* uncovered TiN(100) compared with amorphous Al₂O₃ having an OH density of 7.2 nm⁻², initial uptake of W(CO)6 with no inhibitor, 10 Pa precursor partial pressure: transition-state theory on r2SCAN+rVV10 (no better than guessing on published processes) (remark: this method missed its lab check on sticking probabilities; first steps on ideal surfaces, not a film's selectivity; one patch of a glass that a learned potential made; the slab has a lower form; this approach missed its lab check on selectivity) decades of uptake selectivity, TiN(100) over Al₂O₃, at 150 °C 11.9